{"compound": "gas-phase dissociative ionization e⁻ + MoCl3(NCMe)2 → MoCl2(NCMe)2⁺ + Cl + 2 e⁻", "system": "NCMe: acetonitrile", "method": "ωB97M-V//ωB97X-D3(BJ)", "remark": "not checked against measurements", "Eth (thermochemical, 0 K) [eV]": 9.62}
{"compound": "bare tungsten(110)", "system": "reaction Mo(C6H6)2 → C12H11Mo* + H* (by C-H scission), cell footprint 1.13 nm², gas pressure set to 10 Pa", "method": "transition-state theory on optB88-vdW//r²SCAN+rVV10", "remark": "r2SCAN+rVV10 missed its lab check on sticking probabilities; crowded by its periodic images", "log10 of the back-reaction rate constant in s⁻¹ at 250 °C": 3.6}
{"compound": "ZrO2", "space_group": "Pca21", "system": "interstitial K", "method": "HSE06", "remark": "a lower state may be missing; the carriers may be the host's own; the host's gap may be too narrow; this method missed its lab check", "charge-state transition level (+1/0) referenced to the VBM [eV]": 4.50, "charge-state transition level (+1/0) under the CBM [eV]": 1.03}
{"compound": "silicon carbide", "space_group": "P63mc, hexagonal", "system": "C-site O at the C-core 90° partial (Shockley type, basal plane), 4H polytype, Burgers vector 1/3⟨1-100⟩, line along ⟨11-20⟩, glide plane (0001), core structure: glide set, with the double-period reconstruction, one defect per 12.3 Å of line", "method": "r2SCAN", "remark": "not checked against measurements", "charge transition level ε(0/-1) at the dislocation core, relative to the bulk VBM [eV]": 2.23, "+2/+1 charge-state transition energy in the bulk crystal, away from the dislocation, referenced to the bulk valence band edge [eV]": 1.70, "+1/0 charge-state transition energy in the bulk crystal, away from the dislocation, referenced to the bulk valence band edge [eV]": 1.97}
{"compound": "adlayer of dmbd on Ru/Si-terminated CsCl-type RuSi(110)", "system": "0.97 nm² cell, dmbd: 2,3-dimethylbutadiene", "method": "rev-vdW-DF2", "remark": "a forced packing, past saturation", "WF at 4.1 per nm² [eV]": 3.93, "q_Bader per adsorbate (average, 4.1 nm⁻²) [e]": -0.37}
{"compound": "fragmentation of gas-phase Co(SiCl3)(CO)4⁺ to CO⁺ and neutral Co(SiCl3)(CO)3", "method": "ωB97M-V//ωB97X-D3(BJ)", "remark": "not checked against measurements; the double hybrid and the other functionals disagree", "reaction energy for dissociation at 0 K [eV]": 7.69}
{"compound": "aqueous cleavage of the Si-O bond of Si(OH)-O at a corner of the prism Si6O9, on the edge between its two triangles, whose other corners bear H (a cluster model of SiO2) by HF with H3O⁺", "system": "associative mechanism, 3 additional explicit waters, preformed etchant complex at 1 mol/L", "method": "r²SCAN-D4/SMD//B3LYP-D4", "remark": "this method missed its lab check", "free energy of activation ΔG_act (25 °C, max. rise from reactants or any prior minimum) [kJ/mol]": 67.2, "log10 of the pseudo-first-order Eyring rate constant per bond in s⁻¹ at 25 °C and 1 mol/L preassociated etchant": 1.0}
{"compound": "wz-AlN containing Mg and Hf at overall cation-site fractions of 12.5% and 12.5%, with both dopants limited to every other (0001) cation layer", "system": "variable-cell relaxation to zero stress, Al36Mg6Hf6N48 supercell, single-domain state", "method": "HSE06", "remark": "the same calculation in r2SCAN+rVV10 missed its lab check", "piezoelectric strain constant d33 [pm/V]": 9.3, "piezoelectric strain constant d31 [pm/V]": -3.7, "piezoelectric strain constant d15 [pm/V]": -3.5, "d33,f piezo coefficient of a clamped thin film (c-axis direction) [pm/V]": 6.24}
{"compound": "In-Ga-O in the amorphous phase (In:Ga at. ratio 1:1)", "system": "H atom (of a hydroxyl; nearest O at 1.002 and 1.57 Å; its O has Ga at 1.90 Å (which has 4 O), Ga at 1.90 Å (4 O)) at an O vacancy holding two H (charge +2; as one H on metal and a hydroxyl; the missing O was bonded to 1 In and 2 Ga; nearest metals In at 2.0 Å, Ga at 2.2 Å, Ga at 2.2 Å, Ga at 3.2 Å and In at 3.3 Å)", "method": "r2SCAN", "remark": "such values missed their lab check, which had only other elements; a learned potential made the glass; the structure isn't a minimum in HSE06", "C_Q(²H) [MHz]": 0.190, "η (EFG)": 0.07}
{"compound": "Si(111) with a full layer of H, one on each top Si atom", "system": "etch step (*Si)3SiH + H2(g) → (*Si)2SiH2 + *SiH (H2 breaking the Si-Si back bond), 1.15 nm² slab cell", "method": "transition-state theory on ωB97M-V//r²SCAN+rVV10", "remark": "r2SCAN+rVV10 missed its lab check on barriers", "log10 of the rate per empty site in s⁻¹ for gas-phase reactant at 1 Torr crossing the barrier at 25 °C": -47.0, "log10 of the rate per empty site in s⁻¹ for gas-phase reactant at 1 Torr crossing the barrier at 250 °C": -25.0, "log10 of the rate per empty site in s⁻¹ for gas-phase reactant at 1 Torr crossing the barrier at 600 °C": -13.3}
{"compound": "β-Si3N4 (0001) with surface densities of 6.0 nm⁻² for NH2 and 6.0 nm⁻² for NH", "system": "C atom (bonded to 2 H, O and C; one of 4 alike) of intact adsorbed Hf(OEt)4, coverage = 0.67/nm2", "method": "r²SCAN ΔSCF on r²SCAN+rVV10 geometries", "remark": "its lab check passed, but had no case like this", "binding energy Eb of the carbon 1s level with respect to the vacuum level of the surface without adsorbates (calibrated to one measured line) [eV]": 290.41}
{"compound": "B-Ta2O5", "space_group": "C2/c", "system": "Na on Ta's site", "method": "r²SCAN with HSE06 band edges", "remark": "the host's gap is unsure; the carriers probably lie mostly on the host's atoms", "charge-state transition level (0/-1) referenced to the VBM [eV]": 1.68, "charge-state transition level (0/-1) under the CBM [eV]": 3.06}
{"compound": "planar-constrained hexagonal h-GaN with 4.17% of the cations replaced by Mg and 4.17% by Ti", "system": "relaxed lattice parameters and positions (zero stress), one Ga44Mg2Ti2N48 SQS, no configurational averaging", "method": "r²SCAN+rVV10", "cell volume normalized per cation site [Å³]": 22.22, "ratio of lattice constants c/a": 1.405}
{"compound": "non-crystalline In–Ga–Zn oxide with [In]:[Ga]:[Zn] = 2:1:3", "system": "O atom (of a hydroxyl; neighbours Zn at 1.98 Å (which has 4 O), In at 2.17 Å (4 O), In at 2.21 Å (6 O); H at 1.012 Å; 1.01 Å from the defect) at interstitial H (charge -1; as a hydroxyl; nearest metals Zn at 2.4 Å, Ga at 2.5 Å, In at 2.7 Å, In at 2.7 Å and In at 2.7 Å)", "method": "LAK ΔSCF on r²SCAN geometries", "remark": "a learned potential made the glass; metals trap two of the electrons, and in HSE06 such forms are almost never as stable as charge +1; includes a lasting rearrangement of the glass; without the cell's charged background, about 0.2 eV higher per unit of positive charge", "O 1s core-level binding energy shift relative to the O average in the defect-free film [eV]": 0.89}
{"compound": "gas-phase dissociative ionization e⁻ + Ga(C5Me5)Me2 → Ga(C5Me5)Me⁺ + CH3 + 2 e⁻", "method": "ωB97M-V//ωB97X-D3(BJ)", "remark": "not checked against measurements", "Eth (thermochemical, 0 K) [eV]": 7.86}
{"compound": "monoanion [PtCl3(H2O)]⁻ in water solution", "system": "square planar, S = 0", "method": "B3LYP-D4/C-PCM with no outer waters", "maximum harmonic frequency ω_max [cm-1]": 3773}
{"compound": "gas-phase reaction Cu(acac)(PF3) → Cu(acac) + PF3", "system": "acac: acetylacetonato", "method": "PBE0-D3(BJ)", "Cu-P internuclear distance to the outgoing ligand in the undissociated reactant [Å]": 2.063, "total bond order to the leaving ligand (Wiberg-Mayer analysis)": 0.66, "inverse compliance constant of the breaking bond [N/m]": 205, "net Bader charge on the leaving group in the reactant [e]": 0.05, "De (frozen fragment geometries) [kJ/mol]": 166}
{"compound": "Ru(0001) with a quarter monolayer of atomic oxygen adsorbed at hcp hollows in a (2×2) arrangement", "system": "Mo atom (in Cl4Mo; bonded to 4 Cl, and to 3 Ru of the surface) of reacted MoCl5 (split into Cl4Mo (on Ru) and Cl (on Ru)), coverage = 0.99/nm2", "method": "PBEsol ΔSCF on r²SCAN+rVV10 geometries", "remark": "its lab check passed, but had no case like this; its calibration, in a metal, may not carry over; other products may be lower; less sure for a transition metal in a compound", "binding energy of the Mo 3d5/2 photoemission line (zero at the Fermi level, calibrated using one measured line) [eV]": 228.50}
{"compound": "amorphous InGaZnO4", "system": "O atom (bonded to 2 Ga and 1 Zn; 3.83 Å from the defect) at an O vacancy holding one H (charge +1; as H on metal; the missing O was bonded to 1 Ga and 2 Zn; nearest metals Zn at 1.8 Å, Zn at 2.6 Å, Ga at 3.5 Å, Zn at 3.6 Å and Zn at 3.6 Å)", "method": "HSE06 on r²SCAN geometries", "remark": "such values missed their lab check; a learned potential made the glass; includes a lasting rearrangement of the glass", "C_Q(¹⁷O) [MHz]": 5.43}
{"compound": "2-atom Ni nucleus on an Al(111) substrate", "system": "minimum-energy surface-parallel geometry", "method": "r²SCAN+rVV10", "shortest Ni-Ni distance in the cluster [Å]": 2.43, "closest contact with a surface Al atom [Å]": 2.23, "ms of the cluster (Hirshfeld, net) [Bohr magnetons]": 0.0, "cluster adhesion energy referenced to the unrelaxed gas-phase cluster in its supported shape (positive means bound) [eV]": 6.36}
{"compound": "near-interfacial V_O in an amorphous Al2O3/InGaZn4O7 bilayer, both layers amorphous", "system": "1.4 Å into the amorphous InGaZn4O7 from interface 2, total charge +2, reaction: H in the O vacancy + H on a nearby anion → the vacancy + H2", "method": "r2SCAN", "remark": "one path at one site in one model; only H's modes are counted; not checked against measurements", "ZPE(TS) − ZPE(initial state), H isotope [eV]": -0.160, "zero-point energy correction to the forward activation energy, with deuterium [eV]": -0.113, "ΔZPE of the reverse barrier with hydrogen [eV]": -0.049, "ΔZPE‡_rev (D) [eV]": -0.035, "zero-point vibrational energy (ZPVE) correction to the energy of reaction, with H [eV]": -0.111, "reaction ZPE change, products minus reactants, with D [eV]": -0.078}
{"compound": "loss of H⁺ from the neutral complex [Ir(OH)4(H2O)2] to give [Ir(OH)5(H2O)]⁻ in water", "method": "ωB97M-V/SMD//B3LYP-D4 with no outer waters and a literature proton hydration energy", "remark": "this method missed its lab check; the method's mean absolute error on like measurements is 4.1 log units", "ionisation constant pKa at 25 °C": 4.1, "standard Gibbs free energy change for the reaction at 25 °C [kJ/mol]": 23.4}
{"compound": "gaseous SiMe3(OH)", "system": "name: hydroxytrimethylsilane", "method": "ωB97M-V without VV10//ωB97X-D3(BJ)", "μ [D]": 1.31}
{"compound": "F adatom overlayer on Si-terminated WSi2(112) (tetragonal phase)", "system": "slab cell with a surface area of 1.24 nm²", "method": "optB88-vdW//rev-vdW-DF2", "remark": "not checked against measurements; the surface itself rearranges; may be far too high, as forms that rebuild the surface were set aside", "mean energy of formation per adsorbate from F2(g) at 19.3 per nm² [eV]": -3.82, "mean energy of formation per adsorbate from F2(g) at 23.3 per nm² [eV]": -3.65}